Simulation summary

crystal; case; functional; shortest manganese–carboxyl oxygen bond length [Å]; longest Mn–O(carboxyl) bond length [Å]; length of the shortest Mn–OH₂ bond [Å]; max. manganese–water bond length r(Mn–Ow) [Å]
[Mn(C2H3O2)2(H2O)3] species in an aqueous medium; "distorted octahedral, sextet, ligand bound by 3 carboxyl O; ligand, in any protonation state: acetate"; B3LYP-D4/C-PCM with no outer waters; 2.109; 2.266; 2.221; 2.245